[DD-r²SCAN + one-dimensional multiphonon theory with HSE06 coupling] alpha-Al2O3 in R-3c, F on O's site, net spin 1 μB at charge 0 and 0 μB at charge -1 (remark: one charge is never the lowest (negative U); it has rearranged away from the named sites; one vibration describes it poorly; near or past the s-wave limit, so it only shows fast capture; such values missed their lab check badly, and real capture can be far faster): direct NMP electron capture cross section, 300 K, charge state 0 = 5.4e-13 cm²
[HSE06 + one-dimensional multiphonon theory] wurtzite GaN in P63mc, Ca on Ga's site next to Mn on Ga's site, net spin 2 μB at charge +1 and 3 μB at charge 0 (remark: such values missed their lab check badly, and real capture can be far faster): hole trapping cross-section at 300 K, direct multiphonon mechanism, trap charge 0 before capture = 1.7e-14 cm², hole trapping cross-section at 150 K, direct multiphonon mechanism, trap charge 0 before capture = 2.2e-14 cm², hole trapping cross-section at 450 K, direct multiphonon mechanism, trap charge 0 before capture = 1.4e-14 cm², direct multiphonon hole capture coefficient at 300 K for the defect in charge state 0 = 1.7e-07 cm³/s, Ea of the hole-capture cross-section σp(T) around 300 K (initial charge state q = 0) = -0.01 eV
[DD-r²SCAN + one-dimensional multiphonon theory with HSE06 coupling] monoclinic hafnium oxide, Ti replacing Hf adjacent to a H interstitial defect, net spin 0 μB at charge -1 and 1 μB at charge -2, in a metastable form at charge -2 (remark: one charge is never the lowest (negative U); the pair isn't bound at some charges; such values missed their lab check badly, and real capture can be far faster): direct NMP electron capture cross section, 300 K, charge state -1 = 6.5e-18 cm²
[HISS + one-dimensional multiphonon theory with HSE06 coupling] 3C-silicon carbide in F-43m, Pt replacing Si, net spin 0 μB at charge +2 and 1 μB at charge +1 (remark: the same atoms are lower as another defect; the carrier changes its orbital on the way; from an extrapolated curve; other routes probably dominate; such values missed their lab check badly, and real capture can be far faster): direct NMP electron capture cross section, 300 K, charge state +2 = 3.7e-23 cm²